{"formula": "Co₂HgS₄", "sg": "Fd-3m, No. 227", "xc": "r2SCAN", "energy spacing of the two uppermost valence bands [eV]": 0.00}
{"formula": "S₇Sr₃Th", "sg": "Imm2, No. 44", "xc": "r2SCAN+rVV10", "energy spacing of the two uppermost valence bands [eV]": 0.29}
{"formula": "La₆O₈Se", "sg": "R-3, No. 148", "xc": "r2SCAN", "energy spacing of the two uppermost valence bands [eV]": 0.06}
{"formula": "X2-Er2SiO5", "sg": "C2/c", "xc": "r2SCAN", "energy spacing of the two uppermost valence bands [eV]": 0.08}
{"formula": "BaIr4In2Sn4", "sg": "I-42m", "xc": "r2SCAN", "energy spacing of the two uppermost valence bands [eV]": 0.34}
{"formula": "Rb3TeSe", "sg": "P-6", "xc": "r2SCAN+rVV10", "energy spacing of the two uppermost valence bands [eV]": 0.00}
{"formula": "Dy₃InS₆", "sg": "Pnnm, No. 58", "xc": "r2SCAN", "energy spacing of the two uppermost valence bands [eV]": 0.00}
{"formula": "Ba5SiO4Br6", "sg": "C2/c", "xc": "r2SCAN+rVV10", "energy spacing of the two uppermost valence bands [eV]": 0.01}
{"formula": "Li2NdDyO2Se2", "sg": "P4mm", "xc": "r2SCAN", "energy spacing of the two uppermost valence bands [eV]": 0.00}
{"formula": "C11H11N5O7", "sg": "P-1", "xc": "r2SCAN+rVV10", "energy spacing of the two uppermost valence bands [eV]": 0.23}
{"formula": "Tutton's salt K₂Zn(SO₄)₂·6H₂O", "xc": "r2SCAN", "energy spacing of the two uppermost valence bands [eV]": 0.00}
{"formula": "CuO₂Pr", "sg": "R-3m, No. 166", "xc": "r2SCAN", "energy spacing of the two uppermost valence bands [eV]": 0.00}
{"formula": "Na₂O₆Rh₂Ti", "sg": "C2/m, No. 12", "xc": "r2SCAN", "energy spacing of the two uppermost valence bands [eV]": 0.10}
{"formula": "N₄Na₂UZr", "sg": "P2/m, No. 10", "xc": "r2SCAN", "energy spacing of the two uppermost valence bands [eV]": 0.44}
{"formula": "AcBiOS₂", "sg": "P4/nmm, No. 129", "xc": "r2SCAN", "energy spacing of the two uppermost valence bands [eV]": 0.00}
{"formula": "Rb₂SeTe₃Y₂", "sg": "P3m1, No. 156", "xc": "r2SCAN+rVV10", "energy spacing of the two uppermost valence bands [eV]": 0.00}
{"formula": "AsHO₅Te", "sg": "P2₁/c, No. 14", "xc": "r2SCAN+rVV10", "energy spacing of the two uppermost valence bands [eV]": 0.00}
{"formula": "AgBr₆CeRb", "sg": "P-31c, No. 163", "xc": "r2SCAN+rVV10", "energy spacing of the two uppermost valence bands [eV]": 0.00}
{"formula": "YAgSnS4", "sg": "Imma", "xc": "r2SCAN", "energy spacing of the two uppermost valence bands [eV]": 0.15}
{"formula": "AuNpO₅", "sg": "C2/m, No. 12", "xc": "r2SCAN", "energy spacing of the two uppermost valence bands [eV]": 0.28}
{"formula": "BiRuS", "sg": "P2₁/c, No. 14", "xc": "r2SCAN", "energy spacing of the two uppermost valence bands [eV]": 0.11}
{"formula": "Rb2LiScF6", "sg": "Fm-3m", "xc": "r2SCAN", "energy spacing of the two uppermost valence bands [eV]": 0.00}
{"formula": "Na2PdTeO6", "sg": "P-31c", "xc": "r2SCAN", "energy spacing of the two uppermost valence bands [eV]": 0.00}
{"formula": "SrGa2Sb2O7", "sg": "R32", "xc": "r2SCAN", "energy spacing of the two uppermost valence bands [eV]": 0.29}
{"formula": "C₆H₅N₃O₃", "sg": "P2₁/c, No. 14", "xc": "r2SCAN+rVV10", "energy spacing of the two uppermost valence bands [eV]": 0.00}
{"formula": "C₇H₈Cl₃N", "sg": "P2₁/c, No. 14", "xc": "r2SCAN+rVV10", "energy spacing of the two uppermost valence bands [eV]": 0.00}
{"formula": "FH₅Na₆", "sg": "C2/m, No. 12", "xc": "r2SCAN", "energy spacing of the two uppermost valence bands [eV]": 0.14}
{"formula": "AuInSe₂", "sg": "C2, No. 5", "xc": "r2SCAN+rVV10", "energy spacing of the two uppermost valence bands [eV]": 0.35}
{"formula": "H₅NdOs", "sg": "Cmcm, No. 63", "xc": "r2SCAN", "energy spacing of the two uppermost valence bands [eV]": 0.04}
{"formula": "BiFr₂I₆In", "sg": "Fm-3m, No. 225", "xc": "r2SCAN+rVV10", "energy spacing of the two uppermost valence bands [eV]": 2.11}
{"formula": "RbYHgS3", "sg": "Cmcm", "xc": "r2SCAN+rVV10", "energy spacing of the two uppermost valence bands [eV]": 0.00}
{"formula": "NO₆Ta₃", "sg": "Cm, No. 8", "xc": "r2SCAN", "energy spacing of the two uppermost valence bands [eV]": 0.12}